DFT results

## Mo3S5Te [P31m]
rVV10 results
incompressibility: 44 GPa